compound & space group & case & functional & remark & result \\
\hline
Rh(111) surface with an adatom & - & added Rh atom (originally bonded to 3 Rh) carrying 1 acac, lateral cell area of 1.55 nm² & r2SCAN+rVV10 & r2SCAN+rVV10's magnetism here may be an artefact & atomic charge of Rh from Bader analysis 0.46 e; net Bader charge of all ligands -0.41 e; outward displacement Δz of the rhodium atom 0.02 Å; shortest Rh–surface bond length 2.50 Å; number of remaining Rh–surface bonds 3 \\
tungstenite (S$_{2}$W) & #194 & rhodium at the tungsten position & r2SCAN+rVV10 & - & rhodium Bader net charge at a total defect charge of 0 0.36 e; rhodium Bader net charge at a total defect charge of -1 0.33 e; rhodium Bader net charge at a total defect charge of -2 0.33 e \\
4H-CSi & - & rhodium at the silicon position, site 2b, first coordination shell 4 × C, average site–C distance 1.89 Å & r2SCAN & - & rhodium Bader net charge at a total defect charge of +1 0.61 e; rhodium Bader net charge at a total defect charge of 0 0.54 e; rhodium Bader net charge at a total defect charge of -1 0.45 e; rhodium Bader net charge at a total defect charge of -2 0.37 e \\
beta-Ga$_{2}$O$_{3}$ & - & rhodium at the gallium position, Wyckoff position 4i, 6-fold coordinated by O, average bond length 2.00 Å & r2SCAN & - & rhodium Bader net charge at a total defect charge of +2 1.84 e; rhodium Bader net charge at a total defect charge of +1 1.69 e; rhodium Bader net charge at a total defect charge of 0 1.40 e \\